{"formula": "Ni2In3", "sg": "P-3m1", "case": "Cu substituting for In (11-fold site), 1 in 18", "xc": "DFT (PBEsol)", "remark": "doubtful", "substitution energy [eV]": 0.68}
{"formula": "NaZnP", "sg": "#194", "case": "substitutional Li impurity at the Zn site, substitution level 1/8", "xc": "r2SCAN meta-GGA", "remark": "doubtful", "total spin moment per cell [μB]": 0.195, "maximum local spin moment [μB]": 0.027}
{"formula": "TaCuGe", "sg": "#62", "case": "neutral antisite Ta on the Cu sublattice, periodic cell with 24 atoms", "xc": "r2SCAN meta-GGA", "average outward breathing displacement of the defect's nearest neighbours [Å]": 0.163, "maximum host-atom displacement [Å]": 0.294}
{"formula": "TaNb2MoCo8", "sg": "#115", "xc": "DFT (PBEsol)", "density of electronic states g(E) within roughly 0.4 eV on either side of the Fermi level [states/eV per atom]": 1.547}
{"formula": "AgInSe2O8", "sg": "C2/m", "xc": "HSE06 hybrid DFT", "remark": "doubtful", "hole effective mass (harmonic mean over directions) [m_0]": 3.498}
{"formula": "WRh3", "sg": "#194", "case": "substitutional Re impurity at the W site, 16.7% Re doping", "xc": "r2SCAN meta-GGA", "cell parameter a [Å]": 5.461, "lattice constant c [Å]": 4.339, "average distance from the dopant site to its 12 nearest neighbors [Å]": 2.697, "relative change in mean atomic volume [%]": -0.217}
{"formula": "MoRh2Al", "sg": "P4/mmm", "case": "neutral Mo vacancy, 32-atom cell", "xc": "r2SCAN meta-GGA", "density of electronic states g(E) within roughly 0.4 eV on either side of the Fermi level [states/eV per atom]": 0.491}
{"formula": "NbRu3Ge2", "sg": "#123", "xc": "DFT (PBEsol)", "density of electronic states g(E) within roughly 0.2 eV on either side of the Fermi level [states/eV per atom]": 0.558}
{"formula": "Zr5Si3N", "sg": "P63/mcm", "xc": "DFT-LDA", "density of electronic states g(E) within roughly 0.4 eV on either side of the Fermi level [states/eV per atom]": 0.450}
{"formula": "Zr2IrNiGe4", "sg": "#6", "xc": "DFT-LDA", "density of electronic states g(E) within roughly 0.4 eV on either side of the Fermi level [states/eV per atom]": 0.415}
{"formula": "lithium hexafluorostannate", "sg": "#136", "case": "neutral F vacancy (site 1 of 2), periodic cell with 36 atoms", "xc": "DFT (PBEsol)", "calculated largest energy gap near the Fermi level [eV]": 2.895, "calculated electronic gap between occupied and empty levels [eV]": 0.639}
{"formula": "CmCl3 (10-10)", "sg": "#176", "case": "film 19.1 angstroms in thickness", "xc": "PBEsol+U", "maximum local spin moment [μB]": 6.762}
{"formula": "chalcopyrite InGaAs2", "xc": "HSE06 hybrid DFT", "calculated largest energy gap near the Fermi level [eV]": 0.845, "calculated electronic gap between occupied and empty levels [eV]": 0.845, "experimental value": "Ga0.5In0.5As (alloy, F-43m): band gap = 0.75 eV"}
{"formula": "LaCuO3", "sg": "P21/c", "case": "neutral La vacancy, 40-atom cell", "xc": "r2SCAN meta-GGA", "average outward breathing displacement of the defect's nearest neighbours [Å]": 0.165, "maximum host-atom displacement [Å]": 0.716}
{"formula": "CaNi4O8", "sg": "#166", "case": "substitutional S impurity at the O site (site 1 of 2), substitution level 1/16", "xc": "r2SCAN0", "calculated largest energy gap near the Fermi level [eV]": 2.556, "calculated electronic gap between occupied and empty levels [eV]": 2.556, "total spin moment per cell [μB]": 4, "maximum local spin moment [μB]": 1.771}
{"formula": "AgCuF6 (10-10)", "sg": "#148", "case": "film 4.5 angstroms in thickness", "xc": "DFT (PBEsol)", "ionization potential [eV]": 8.67}